Task: estimate the r2SCAN result for the (130) surface of Li3Zr3Se4S2 in Fddd.
Answer: vacuum work function 3.58 eV

Task: estimate the r²SCAN+D4 result for gallium monobromide in Cmcm.
Answer: E_form -0.51 eV atom⁻¹

Task: estimate the r²SCAN+rVV10 result for ZnSb₂ in P4₁2₁2 (temperature: 300).
Answer: κ_L,c(300 K) from DFT (r2SCAN) + phonon BTE 5.11 W m-1 K-1

Q: What does r2SCAN give for a (103)-oriented ZrTiTa₄O₈N₄ surface in P1̄?
A: The specific surface energy is 1.38 J m-2.

Q: What does r²SCAN+rVV10 give for Ca2GeS4 in Pnma?
A: The electron density-of-states effective mass is 2.21 m_0, the density of states effective mass of holes m_dh is 4.74 m_0, the minimum CB to CB+1 separation ΔE_min around the CBM is 0.00 eV, the electron effective mass in the lightest direction is 0.69 m_0, the electron effective mass in the heaviest direction is 5.42 m_0 and the energy separation between the CBM and the opposite-spin conduction band edge is 0.00 eV.

Q: What does Boltzmann equation in r²SCAN give for Na₂TaNbO₄ in P3̄m1 (temperature: 300)?
A: The lattice thermal conductivity (κ_xx + κ_yy + κ_zz)/3 at room temperature (r2SCAN, BTE) is 32.00 W m-1 K-1, the minimum over directions of the r2SCAN lattice thermal conductivity (LTC) at room temperature is 3.46 W m-1 K-1, the maximum-to-minimum directional phonon thermal conductivity ratio at room temperature from the r²SCAN functional is 13.4, the average frequency-normalised phonon broadening at room temperature at the r2SCAN level is 0.9 % and the off-diagonal fraction κ_OD/κ_L at room temperature (BTE, r2SCAN) is 1.00 %.

Q: What does r²SCAN+rVV10 give for Cd₃In in R3̄m?
A: The elastic shear modulus is 9 GPa and the modulus of elasticity is 25 GPa.

Q: What does HSE06 give for beryllium silicon nitride in Pmc2₁?
A: The E_form is -1.31 eV atom⁻¹.

Task: estimate the DD-r²SCANH with spin-orbit coupling result for Pb₃W₂O₉ in R3̄m.
Answer: calculated VBM–CBM gap 3.90 eV

Q: What does rev-vdW-DF2 give for Li₂TiS₃ in C2/m?
A: The net magnetic moment μ is 0.00 μB/atom.

Task: estimate the HSE06 result for GeOF₂ in Pna2₁.
Answer: calculated VBM–CBM gap 6.62 eV

Q: What does PBEsol give for a (010)-oriented CaAlTiN₃ surface in Cc?
A: The specific surface energy is 1.61 J m-2.